Computed values

one He atom on free-standing graphene with a trivacancy by RPBE-D3(0) on r2SCAN+rVV10 geometries (remark: r2SCAN+rVV10 missed its lab check on the few such cases measured; assumes that the spin changes freely; partly strain, at r2SCAN+rVV10's lattice constant) → barrier to pass through the sheet from its physisorption well 1.66 eV